Task: estimate the PBEsol on r²SCAN geometries result for Sn impurity in moly disilicide (MoSi$_2$) (I4/mmm) (rich conditions defined by equilibrium with the elemental solids or by vacancy formation energies falling to zero, other intermetallic or compound phases disregarded) (remark: the same calculation in r2SCAN missed its lab check; may not be converged with the cell's size; this route is in doubt).
Answer: activation energy for Si-vacancy-mediated diffusion at equilibrium under Mo-rich conditions, referenced to the most stable site 2.04 eV and activation energy for Si-vacancy-mediated diffusion at equilibrium under Si-rich conditions, referenced to the most stable site 2.94 eV